First-principles data

| compound | space group | system | functional | E_vac − E_F [eV] |
|---|---|---|---|---|
| YbHg | Pm-3m | (110) surface, 10.4 Å film | r2SCAN | 3.35 |